First-principles data

At the PET-OMat-S (machine-learned potential) level, Sc6Ru2Li3Ag in I4mm, tetragonal shows a formation energy of -0.22 eV/atom.

At the LDA level, In3B2As5 in Imm2 shows an atomic volume of 21.1 Å³ per atom.